First-principles data

| crystal | space group | system | functional | mean atomic volume [Å³/atom] |
|---|---|---|---|---|
| rhombohedral PbB2SiO6 | R-3 | - | PBEsol | 10.4 |
| tetragonal AlIrRuTi | P4mm | biaxial ε_∥ = +3.6%, (110) plane | r2SCAN | 14.7 |